DFT results

Crystal  Space group  Method  Mean distance from the Ga site to its 4 nearest neighbours [Å]
Ga2AlN3  Cm  PBEsol  1.944
monoclinic Au3Ga3S3Te2Se  Cm, #8  PBEsol  2.487
monoclinic MgCuGaTe3  Cm, #8  HSE06  2.656
monoclinic C10H6Ga2F4N4  C2/m, #12  HSE06+D3  1.841